bare W(110), surface W atom (bonded to 10 W, and to 2 C and Ru of the adsorbate; 0.1 Å below the adsorbate-free surface's top heavy atom) beside reacted tricarbonyl(1,3-cyclohexadiene)ruthenium (split into C8H8O2Ru (on W) and CO (on W)), coverage 0.88 per nm²; r2SCAN+rVV10 (remark: other products may be lower); shortest bond length W-W: 2.65 Å; longest bond length W-W: 3.25 Å; shortest bond length W-C (to the adsorbate): 2.28 Å; longest bond length W-C (to the adsorbate): 2.32 Å; bond length W-Ru (to the adsorbate): 2.52 Å